NiCuAl2 [P4/mmm], on the lattice of RuCuAl2 by DFT-LDA (remark: doubtful) → mean Fermi velocity ⟨v_F⟩ 9.910 10⁵ m/s
rhombohedral cobalt monoaluminide (CoAl) [R3̄m], (0001)-plane biaxial strain: +1% by DFT (PBE) → mean Fermi velocity ⟨v_F⟩ 2.621 10⁵ m/s, spin polarization P close to the Fermi level -44.14 %, maximum site-projected spin moment 1.427 Bohr magnetons, strain energy 2.111 meV atom⁻¹, mean in-plane stress (negative in compression) 2.631 GPa
orthorhombic AgNb [Cmmm], cell parameters taken from MoAg by DFT-LDA (remark: doubtful) → mean Fermi velocity ⟨v_F⟩ 5.861 10⁵ m/s
hexagonal SiGe [P6₃/mmc] by DFT (r2SCAN) → mean Fermi velocity ⟨v_F⟩ 12.10 10⁵ m/s, energy relative to the P21 phase 456.9 meV atom⁻¹
hexagonal tantalum(IV) carbide (TaC) [P6₃/mmc] by DFT (PBEsol) (remark: doubtful) → mean Fermi velocity ⟨v_F⟩ 6.005 10⁵ m/s
rhombohedral CuAl [R3̄m], (101̄0)-plane biaxial strain: -0.5% by DFT-LDA (remark: doubtful) → mean Fermi velocity ⟨v_F⟩ 7.819 10⁵ m/s
hexagonal BiCd₂ [P6/mmm] by DFT (PBE) → mean Fermi velocity ⟨v_F⟩ 8.568 10⁵ m/s
cubic metallic silver (Ag) [Im3̄m] by AM05 → mean Fermi velocity ⟨v_F⟩ 13.93 10⁵ m/s
rhombohedral sodium chromium oxide (NaCrO₂) [R3̄m] by DFT (PBEsol) → mean Fermi velocity ⟨v_F⟩ 1.367 10⁵ m/s, maximum site-projected spin moment 2.854 Bohr magnetons
alpha-Ti [P63/mmc], +1.5% uniaxial strain along [1-100] by DFT-LDA (remark: doubtful) → mean Fermi velocity ⟨v_F⟩ 2.534 10⁵ m/s
hexagonal Pb₂La [P6/mmm] by DFT (PBEsol) (remark: doubtful) → mean Fermi velocity ⟨v_F⟩ 4.839 10⁵ m/s
tetragonal Bi₃Hg [I4/mmm] by DFT (PBE) → mean Fermi velocity ⟨v_F⟩ 9.553 10⁵ m/s